1. Ga4In4P3As5 (P3m1, No. 156), S substitutional on P (next to 3 Ga and 1 In), substituted fraction x = 1/9: r2SCAN cell parameter a 4.113 Å, c lattice constant 27.02 Å, doped-site bond distance d_avg, averaged over the 4 nearest neighbours 2.601 Å, change in average atomic volume 0.647 %
2. TiTa5C5Si (Cm, No. 8), O substitutional on C (site 4 of 5), 10% O substitution: r2SCAN cell parameter a 10.37 Å, lattice constant b 3.099 Å, c lattice constant 10.02 Å, doped-site bond distance d_avg, averaged over the 5 nearest neighbours 2.229 Å, change in average atomic volume -1.765 %
3. Cu3AlS4 (I-42m), Te substituting for S, 1 in 16: r2SCAN cell parameter a 5.252 Å, c lattice constant 10.63 Å, doped-site bond distance d_avg, averaged over the 4 nearest neighbours 2.555 Å, change in average atomic volume 2.360 %
4. ordered Cd0.5Zn0.5S (I-4m2, No. 119), Te substitutional on S (next to 2 Cd and 2 Zn), substituted fraction x = 1/16: HSE06 cell parameter a 8.072 Å, c lattice constant 11.39 Å, doped-site bond distance d_avg, averaged over the 4 nearest neighbours 2.665 Å, change in average atomic volume 2.345 %
5. Sn2As2Se5 (P-3m1, No. 164), Ga substitutional on Sn, substituted fraction x = 1/8: r²SCAN+rVV10 cell parameter a 3.935 Å, c lattice constant 16.27 Å, doped-site bond distance d_avg, averaged over the 6 nearest neighbours 2.885 Å, change in average atomic volume -1.336 %
6. Cd4SiSe6 (Cc), Al substituting for Si, 1 in 4: r2SCAN cell parameter a 12.94 Å, lattice constant b 7.419 Å, c lattice constant 13.03 Å, doped-site bond distance d_avg, averaged over the 4 nearest neighbours 2.363 Å, change in average atomic volume 0.156 %
7. ZnHg2Mg2S5 (Cm, No. 8), Te substitutional on S (next to 2 Hg, 1 Mg and 1 Zn), substituted fraction x = 1/15: r2SCAN cell parameter a 13.48 Å, lattice constant b 4.056 Å, c lattice constant 9.982 Å, doped-site bond distance d_avg, averaged over the 4 nearest neighbours 2.715 Å, change in average atomic volume 2.425 %
8. CoFe6Mn (I4/mmm, No. 139): r2SCAN cell parameter a 5.753 Å, c lattice constant 5.764 Å
9. Sn2Ge3STe4 (Cm): PBEsol (remark: doubtful: the cells may differ in a second way, such as a distortion that only some of them made, so their differences needn't come from the stated change) cell parameter a 7.390 Å, lattice constant b 4.196 Å, c lattice constant 17.29 Å, mean NN distance 2.789 Å
10. ZnKRbGe (Amm2, No. 38): PBEsol cell parameter a 6.158 Å, lattice constant b 10.62 Å, c lattice constant 7.823 Å, density ρ 3.410 g/cc, mean NN distance 2.994 Å, average distance between Ge and its 2 nearest neighbours 2.406 Å
11. BiIn6Ag (P4/mmm, No. 123): r2SCAN cell parameter a 4.876 Å, c lattice constant 8.699 Å, density ρ 8.075 g/cc, mean NN distance 3.212 Å, average distance between Ag and its 12 nearest neighbours 3.252 Å
12. Co11Cu3 (P-6m2), Au substituting for Co (site 1 of 6), 9.09% Au: PBEsol cell parameter a 2.521 Å, c lattice constant 28.62 Å, doped-site bond distance d_avg, averaged over the 12 nearest neighbours 2.652 Å, change in average atomic volume 6.396 %
13. Al5RhCa (P4/mmm, No. 123), Cd substitutional on Al (12-fold site), substituted fraction x = 1/20: r2SCAN cell parameter a 4.305 Å, c lattice constant 6.907 Å, doped-site bond distance d_avg, averaged over the 12 nearest neighbours 3.058 Å, change in average atomic volume 0.973 %
14. NiCoSi4 (Pmmn, No. 59): PBEsol cell parameter a 3.767 Å, lattice constant b 5.341 Å, c lattice constant 7.545 Å
15. VIr4Ga3 (C2/m), Hg substituting for Ga (next to 8 Ir and 4 V), 1 in 12: r2SCAN cell parameter a 5.713 Å, lattice constant b 5.711 Å, c lattice constant 7.467 Å, doped-site bond distance d_avg, averaged over the 12 nearest neighbours 2.767 Å, change in average atomic volume 1.289 %
16. Al2AsSb (Cm), Te substituting for Sb (site 2 of 3), 1 in 8: r2SCAN cell parameter a 7.812 Å, lattice constant b 25.24 Å, c lattice constant 3.891 Å, doped-site bond distance d_avg, averaged over the 6 nearest neighbours 2.849 Å, change in average atomic volume 0.304 %